Computed values

Compound, Theory, Remark, Result
"junction between GaSb and In₀.₉₃₇₅Al₀.₀₆₂₅As₀.₅Sb₀.₅, pseudomorphic on GaSb(001)", HSE06 with spin–orbit coupling, -, band offset CBM(In₀.₉₃₇₅Al₀.₀₆₂₅As₀.₅Sb₀.₅) − CBM(GaSb) -0.557 eV; band offset VBM(GaSb) − VBM(In₀.₉₃₇₅Al₀.₀₆₂₅As₀.₅Sb₀.₅) 0.162 eV; calculated Eg(GaSb) 0.589 eV
Fe₂B(101)/Mg₂V₂O₇(010) interface, r²SCAN+rVV10, this method failed a lab check: work of separation, ideal work of separation (W_sep) 1.30 J/m^2
RuAl(100)/ScPdSb(100) interface, r²SCAN+rVV10 with HSE06 band edges, this method failed a lab check: a barrier's change between two metals on one substrate, electron barrier height 0.571 eV; hole barrier height -0.171 eV
RuTe₂(100)/Ca₄Bi₂O(001) junction, r²SCAN+rVV10 with HSE06 band edges, -, band offset VBM(RuTe₂) − VBM(Ca₄Bi₂O) -0.976 eV; band offset CBM(RuTe₂) − CBM(Ca₄Bi₂O) -1.20 eV